Calculated properties

Ga$_{5}$As$_{3}$S$_{3}$ (Pmm2); r2SCAN + SOC; Seebeck coefficient at zero doping and 600 K with 1/τ(E) ∝ DOS(E): -883 μV K⁻¹
Cu$_{2}$ZnSnTeSe$_{3}$ (Cm); GW (G0W0 from HSE06); theoretical minimum vertical gap between the valence and conduction bands: 0.77 eV
Ba$_{2}$Ca$_{2}$Bi$_{2}$Se (I4/mmm); HSE06 + SOC; intrinsic a-axis thermopower at 600 K: -4 μV K⁻¹; intrinsic a-axis thermopower at 900 K: -7 μV K⁻¹
Ni$_{3}$Pt$_{4}$Al (I4/mmm); r2SCAN; electric field gradient V$_{zz}$ at Pt: 9.89 ×10²¹ V/m²; asymmetry parameter η of the Pt EFG tensor: 0.71